crystal, space group, method, remark, result
Ag2IrGa, P4mm, "PET-MAD, harmonic, on a structure that the potential relaxed and DFT didn't", -, "lowest zone-center optical phonon frequency (MLIP, imaginary shown as negative) 40 1/cm; maximum phonon frequency at Γ from a machine-learned interatomic potential (no NAC) 235 1/cm; lowest phonon frequency at cell-doubling wavevectors from a machine-learning potential (negative if imaginary) 19 1/cm; frequency of the most unstable phonon mode with a machine-learned interatomic potential (negative, or 0 if all modes are stable) 0 1/cm; phonon ω_max (MLIP) 252 1/cm; ⟨ω_ph⟩ (ML potential) 122 1/cm"
orthorhombic CoRhAs, Pnma, r2SCAN, -, calculated density 9.42 g/cc; E_hull (compound itself excluded from the hull) 191 meV/atom; cohesive energy 4.52 eV per atom; DOS at E_F 0.36 per eV per atom
orthorhombic TiW2O6, Cmmm, r2SCAN+U, -, magnetic moment 0.00 μ_B/atom
orthorhombic LiCa4Ni3N4, Pccm, PBEsol, -, V/N 14.5 Å³/atom
KCl4F5, I4/m, r2SCAN, -, V/N 21.1 Å³/atom
rhombohedral TiVO3, R3c, HSE06, -, calculated minimum direct band gap 1.84 eV; calculated density 4.74 g/cc; E_hull (compound itself excluded from the hull) 21 meV/atom
LiNbO3-type MnSnO3, -, a study of an altermagnet's splitting in HSE06 (with r2SCAN+U's k-mesh correction), from a coarse k-mesh, HSE06-calculated average altermagnetic (AM) splitting of opposite-spin bands 0.033 eV
orthorhombic SrCoN, Cmcm, r2SCAN, -, magnetic moment 0.00 μ_B/atom
MgMo2O5, Cmcm, r2SCAN+U, -, E_f -2.21 eV per atom
tetragonal CuSi2, I-4m2, r2SCAN, -, calculated density 3.93 g/cc; cohesive energy 4.37 eV per atom; DOS at E_F 0.138 per eV per atom
Mg2NiP2, I-42d, r2SCAN+rVV10, -, magnetic moment 0.00 μ_B/atom
tetragonal Fe2OsAl, P42/mmc, r2SCAN, -, bulk modulus B_0 209 GPa